Calculated properties

Compound & Space group & System & lab value & Functional & Remark & Mean electron effective mass [electron masses] \\
\hline
AgSeO2F & P21/m & on the lattice of NaSeO2F & - & DFT-r2SCAN & - & 1.08 \\
CH3N3O2S & P-1 & - & - & HISS & - & 4.29 \\
RaSrSTe & R3m & on the lattice of BaSrSTe & - & DFT-HSE06 & - & 0.39 \\
CaO (calcia) & Pm-3m & - & CaO (phase not stated): electron mass 0.5 m_e (700 K, Hall mobility) & HISS+SOC & - & 0.59 \\
C2H3P & Cmc21 & with the lattice vectors of C2H3As & - & DFT (LDA) & - & 1.04 \\
Mg2C & Fm-3m & - & - & PBEsol+D3(BJ) & - & 0.25 \\
cesium rubidium silver arsenide (CsRbAgAs) & P21/m & - & - & DFT-PBEsol & doubtful & 0.35 \\
C50H56F4N4S2 & P-1 & - & - & rMS-RPBEl & doubtful & 1.95 \\
Ba2ScBiPb2O9 & Cmmm & - & - & optB88-vdW & - & 0.46 \\
magnesium cadmium telluride (MgCd2Te3) & Cc & uniaxial strain ∥ [010]: +1% & - & DFT-r2SCAN & - & 0.14 \\
strontium silver telluride (SrAg2Te2) & I4/mmm & - & - & r²SCAN+D3(BJ) & - & 0.23 \\
cesium rubidium sodium arsenide (CsRbNaAs) & P63mc & pressure: 2 GPa & - & r²SCAN+D3(BJ)-ATM & - & 0.19 \\
BiFeO3 (BFO) & P4mm & uniaxial strain ∥ [100]: +1.5% & - & rev-vdW-DF2 & - & 1.77 \\
Cd3AsCl3 & Pm & - & - & GAM & - & 0.17 \\
MgZn5O6 & C222 & +1.6% biaxial strain in the (010) plane & - & DFT-PBEsol & - & 0.17 \\
Ba2Sc2O5 & P4/mmm & at 6 GPa & - & HLE16 & - & 0.90 \\
potassium lanthanum tin oxide (KLaSn2O6) & P4/mmm & uniaxial strain ∥ [100]: -1.2% & - & vdW-DF-cx & - & 0.17 \\
KSeO4 & P-1 & - & - & DFT-r2SCAN & - & 1.62 \\
S (sulphur) & P3221 & +4.5% (11-20) biaxial strain & - & HSE06+D3 & doubtful & 0.76 \\
HfZr2S5Te & P1 & +2% (001) biaxial strain & - & r²SCAN+D3(BJ) & doubtful & 0.76 \\
C27H22N2O & P-1 & pressure: 2 GPa & - & DFT (LDA) & - & 1.93 \\
copper manganese oxide (CuMnO2) & P-1 & +2% (001) biaxial strain & - & DFT-PBEsol & - & 0.86 \\
C24H16 & P21 & - & - & r²SCAN+D3(BJ) & doubtful: the cell isn't fully relaxed & 3.73 \\
potassium lead iodide (K2PbI4) & Imma & - & - & DFT-HSE06 & - & 0.24 \\
Li2RaGeSe4 & I-42m & uniaxial strain ∥ [100]: -0.8% & - & SOGGA & - & 0.38 \\
AsCl5 & C2/m & at 1 GPa & - & HSE06+D3 & - & 0.53 \\
lithium tantalum sulfide (LiTaS3) & Pnma & +3% (010) biaxial strain & - & DFT-PBEsol & - & 0.60 \\
PdSe2Br6 & P-1 & - & - & optB88-vdW & - & 1.35 \\
Sn2NbVO8F2 & Cm & - & - & DFT-PBEsol & doubtful & 2.58 \\
AgCuS (silver copper sulfide) & Pnma & - & - & DFT-PBEsol & - & 0.25 \\
C2N4O4S3 & C2/c & - & - & PBEsol+D3 & - & 3.25 \\
C9H5N & P-1 & +1.5% (001) biaxial strain & - & rVV10 & - & 1.98 \\